* Nb2O5 in Cmmm, +2% uniaxial strain along [001]: r2SCAN (remark: doubtful) electron effective mass 0.43 m0 [observed: Nb2O5 (α): electron mass 4 m_e (oxygen-deficient, n-type, Seebeck effect)]